| crystal | symmetry | system | method | remark | result |
|---|---|---|---|---|---|
| hexagonal SiC | P6_3mc | 4H, uniaxial tensile stress along [10-11] | DFT (PBEsol) | not checked against measurements | engineering tensile strain at peak stress 20 % |
| bare molybdenum(110) | - | tetrakis(dimethylamido)hafnium adsorbed on a full inhibitor layer of (dimethylamino)trimethylsilane (bound by SiMe3(NMe2) → SiC5H14N* + ½ H2; 2.0 per nm²), 1.54 nm² supercell, gas pressure 10 Pa | transition-state theory on r²SCAN+rVV10 | not checked against measurements; with estimated vibrations | lg θeq for molecular adsorption at 250 °C, with no reactions considered -10.0 |
| gas-phase dissociative ionization e⁻ + Me2SO → CH3SO⁺ + CH3 + 2 e⁻ | - | parent molecule: dimethyl sulfoxide | CCSD(T)//ωB97X-D3(BJ) | not checked against measurements | thermochemical threshold Eth(0 K) 11.20 eV |
| α-AlF3 | R-3c | Si on F's site | G0W0@r²SCAN + r²SCAN relaxation energies | the host's gap may be too narrow; not converged with the cell's size; not checked against measurements | (+/0) charge transition level above the VBM 9.17 eV; (0/−) charge transition level above the VBM 10.40 eV; (−/2−) charge transition level above the VBM 11.53 eV |
| HfSiO4 | I41/amd | vacancy of Si, net spin 3 μB at charge +1 and 2 μB at charge 0 | HSE06 hybrid DFT | the same atoms are lower as another defect; the spin is unsure; such energies were too low in their lab check | vertical emission energy for radiative capture of an electron by the defect in charge state +1 4.25 eV; vertical optical ionization energy, electron to the conduction band, initial charge state 0 7.06 eV; classical (Franck-Condon) emission energy for radiative hole capture at charge 0 0.19 eV; E_abs for hole photoemission to the valence band from q = +1 (vertical) 2.99 eV |
| reduced-density amorphous InGaZnO4 (ρ = 5.24 g cm⁻³) | - | In atom (bonded to 4 O; to 5 O without the defect; 3.75 Å from the defect) at interstitial H (charge -1; as a hydroxyl; nearest metals Ga at 2.4 Å, Zn at 2.5 Å, Ga at 3.1 Å, Ga at 3.6 Å and Zn at 3.6 Å) | r2SCAN meta-GGA | such values missed their lab check, which had only other elements; a learned potential made the glass; it may ionize in a larger cell; metals trap two of the electrons, and in HSE06 such forms are almost never as stable as charge +1; includes a lasting rearrangement of the glass | ¹¹⁵In quadrupolar coupling constant C_Q -266 MHz; EFG asymmetry parameter η 0.58 |
| L12 Al3Sc(111) / 4 atomic planes of rock-salt TiN(001) / L12 Al3Sc(111) junction | - | stack read upward, surface meshes matched 3:10:3 by count, imposed strain up to 2.3%, close-packed rows and the two electrodes each aligned | r2SCAN meta-GGA | this method missed its lab check; an idealized interface | work of adhesion, TiN and upper Al3Sc 1.31 J/m^2 |
| dissociation of CH4S into H⁺ and CH3S⁻ in aqueous solution | - | ligand, in any protonation state: methanethiolate | ωB97M-V/SMD//B3LYP-D4 with 12 explicit outer waters | the method's mean absolute error on like measurements is 1.1 log units; a structure keeps a stray imaginary mode | negative base-10 logarithm of the acid dissociation constant at 25 °C 9.6; standard Gibbs free energy of reaction at 25 °C 54.9 kJ mol⁻¹ |
| gaseous LaCl3(OMe2) | - | name: trichloro(dimethyl ether)lanthanum | ωB97X-D3(BJ) | - | center-to-ligand La-Cl separation 2.623 Å; lanthanum–oxygen distance 2.472 Å; smallest ∠(Cl–La–Cl) 118 deg; θ_max(Cl–La–Cl) 123 deg; smallest angle subtended at lanthanum by its chlorine and oxygen neighbours 87 deg; maximum Cl–La–O valence angle 98 deg |
| dissociative electron attachment to gas-phase AlHBr2 yielding AlBr2⁻ + H | - | - | B2GP-PLYP-D3(BJ)//ωB97X-D3(BJ) | not checked against measurements | thermochemical threshold Eth(0 K) 0.99 eV |
| ZrCl4(ads) on clean Cu(111) | - | molecular adsorbate, areal density 1.14 nm⁻² | vdW-DF2 | the same calculation in r2SCAN+rVV10 missed its lab check | adsorption energy, defined as E(adsorbate/surface) − E(surface) − E(free adsorbate) -0.25 eV |
| phosphorus–lutetium neutral-atom pair in isolation | - | lowest-lying state found, measured from the free-atom dissociation limit | scalar-relativistic LDA | not checked against measurements | energy relative to the separated atoms at R = 2 Å -3.147 eV; energy relative to the separated atoms at R = 2.2 Å -4.024 eV |
| H interstitial (H_i) near the interface, m-ZrO2(001) on a-SiO2 | - | 4.7 Å into the monoclinic ZrO2 from interface 1, bonded to 1 O at charge +1, bonded to 3 Zr at charge -1, Fermi level at the VBM of monoclinic ZrO2, against H2 molecules | HISS | one site in one model; the H stays a proton, with its electrons on the stack's own atoms; not checked against measurements | formation energy, charge state 0 2.34 eV |
| freestanding (0001)-oriented α-Al2O3 (corundum structure, R-3c) film 6 cation layers thick | - | pristine surface, indexed using lattice parameters 4.8, 4.8 and 13.0 Å | one-shot HSE06 on r²SCAN+rVV10 orbitals and geometries | not checked against measurements; the k-mesh can miss a band edge | electron affinity E_vac − EC (bulk EC, avg. of both faces) -0.54 eV |
| surface reaction AlF2I* → AlFI* + F* on the Al-terminated γ-TiAl(110) surface | - | - | harmonic transition-state theory on optB88-vdW//rev-vdW-DF2 | the same calculation in rev-vdW-DF2 missed its lab check on barriers | log10 of the forward rate coefficient in s⁻¹ at 200 °C 6.2; log10 of the forward rate coefficient in s⁻¹ at 300 °C 7.4; log10 of the forward rate coefficient in s⁻¹ at 400 °C 8.3; log10 of the backward rate constant in site⁻¹ s⁻¹ at 300 °C and unit coverages 10.8; log10 of the reaction probability per incident gas molecule at 300 °C 0.0 |
| gas-phase reaction Al(CH3CH(CH3)O)(CH3)2 + Si(OH)(OSiH3)3 → Al(OSi(OSiH3)3)(CH3)2 + CH3CH(CH3)OH | - | second reactant: a molecular model of a lone silanol; surface modeled: silica | PW6B95-D3(BJ)//ωB97X-D3(BJ) | not checked against measurements; the pair has a much lower bound form, so the molecule may stay on the site instead; the new group bends back onto the metal, which a surface may not allow | ΔH_rxn at 298 K -40.7 kJ mol⁻¹ |